Computed values

We ran PBEsol on MgPtIn in I4mm and found that its directionally averaged resistivity–mean free path product is 12.75 10⁻¹⁶ Ω m², its basal-plane ρλ is 12.04 10⁻¹⁶ Ω m², its ρλ product along [001] is 14.45 10⁻¹⁶ Ω m² and its ν_VRH is 0.355.

When BiAsTe2S in P2/m is calculated with HSE06+D3(BJ), the ΔEf is -0.18 eV atom⁻¹.

We ran r2SCAN+rVV10 on nickel perrhenate in P-3m1 ((0001) biaxial strain, ε = +1%) and found that its maximum local spin moment is 1.713 μB, its strain-induced change in total energy is 0.923 meV atom⁻¹ and its average in-plane stress (tensile positive) is 0.996 GPa.

We ran r2SCAN+D3(BJ) on Lu3BiO4Br4 in I4mm and found that its density is 7.786 g/cm3, its average nearest-neighbor distance is 2.507 Å, its lattice constant a is 5.360 Å, its lattice constant c is 16.59 Å, its mean interatomic distance between lutetium and its 4 nearest neighbouring atoms is 2.192 Å and its mean interatomic distance between bismuth and its 4 nearest neighbouring atoms is 2.275 Å.